First-principles data

We ran HSE06 ΔSCF on r²SCAN+rVV10 geometries on a C atom (in C11H19O2; bonded to 3 H and C; one of 6 alike) of reacted 2,2,6,6-tetramethyl-3,5-heptanedione (enol) (split into C11H19O2 (on Hf) and H (on O)) on monoclinic HfO2(-111) hydroxylated to 2.3 bridged and 2.3 terminal OH groups/nm² (coverage 0.57 per nm²) (remark: its lab check passed, but had no case like this; other products may be lower) and found that its core-level C 1s binding energy (from the vacuum level of the adsorbate-free surface, calibrated to one measured line) is 289.95 eV.
When a C atom (bonded to 3 H and C; one of 6 alike) of intact adsorbed W(NtBu)2(NMe2)2 on uncovered (111) face of copper (coverage 0.67 per nm²) is calculated with r²SCAN ΔSCF on r²SCAN+rVV10 geometries (remark: its lab check passed, but had no case like this; the hole is probably overscreened in this small cell; a charge-transfer final state, so the main line may lie higher), the core-level C 1s binding energy (from the Fermi level, calibrated to one measured line) is 285.21 eV.
We ran HSE06 ΔSCF on r²SCAN+rVV10 geometries on a C atom (in C3HCoNO4; bonded to O and Co; one of 3 alike) of reacted Co(CO)3(NO) (turned into C3HCoNO4 (with H from the slab, on Si)) on dimerized Si(100) (2×1) fully covered by OH/H pairs, one per dimer, with the OH groups in line along one side of the row (coverage 0.85 per nm²) (remark: its lab check passed, but had no case like this; the surface is metastable, as it has a lower form; other products may be lower; less sure, as electrons probably drifted into a level that the hole pulls down) and found that its core-level C 1s binding energy (from the vacuum level of the adsorbate-free surface, calibrated to one measured line) is 291.93 eV.
When a C atom (in C2HF3O2; bonded to 2 O and C, and to C of the surface) of reacted CF3COOH (turned into C3H4F3O2 (with CH3 from the slab, on Si)) on OSiMe3- and OH-terminated amorphous SiO2 (2.1 and 2.1 per nm², respectively) (coverage 0.69 per nm²) is calculated with PBEsol ΔSCF on r²SCAN+rVV10 geometries (remark: its lab check passed, but had no case like this; one small patch, and a learned potential made the glass; the surface is metastable, as it has a lower form; other products may be lower), the core-level C 1s binding energy (from the vacuum level of the adsorbate-free surface, calibrated to one measured line) is 293.39 eV.
When a C atom (in C6H14N; bonded to 3 H and C; one of 4 alike) of the adsorbed product of the step SiH3* → SiH2* + H* (earlier: SiH3(NiPr2) dissociates at its bond to NiPr2) on adsorbate-free wurtzite-type ZnO(10-10) (coverage 0.75 per nm²) is calculated with r²SCAN ΔSCF on r²SCAN+rVV10 geometries (remark: its lab check passed, but had no case like this; the product may have lower forms), the core-level C 1s binding energy (from the vacuum level of the adsorbate-free surface, calibrated to one measured line) is 289.27 eV.
We ran HSE06 ΔSCF on r²SCAN+rVV10 geometries on a C atom (bonded to H, N and C; one of 2 alike) of intact adsorbed pyridine on a-Si3N4 whose surface holds 4.3 F and 4.3 NH per nm² (coverage 0.86 per nm²) (remark: its lab check passed, but had no case like this; one small patch, and a learned potential made the glass; the surface is metastable, as it has a lower form; less sure, as electrons probably drifted into a level that the hole pulls down) and found that its core-level C 1s binding energy (from the vacuum level of the adsorbate-free surface, calibrated to one measured line) is 291.93 eV.
We ran PBEsol ΔSCF on r²SCAN+rVV10 geometries on a C atom (in C9H17N2Zr; bonded to H, 2 C and Zr; one of 5 alike) of reacted ZrCp(NMe2)3 (split into C9H17N2Zr (on Al and N) and C2H6N (on Al)) on clean AlN(10-10) slab (coverage 0.59 per nm²) (remark: its lab check passed, but had no case like this; other products may be lower) and found that its core-level C 1s binding energy (from the vacuum level of the adsorbate-free surface, calibrated to one measured line) is 290.20 eV.
We ran HSE06 ΔSCF on r²SCAN+rVV10 geometries on a C atom (bonded to 3 H and N; C-N 1.46 Å; one of 7 alike) of intact adsorbed Zr(NMe2)4 on monoclinic ZrO2(-111) hydroxylated to 4.5 bridged OH groups/nm² (coverage 0.75 per nm²) (remark: its lab check passed, but had no case like this; a bond of the surface opens) and found that its core-level C 1s binding energy (from the vacuum level of the adsorbate-free surface, calibrated to one measured line) is 289.88 eV.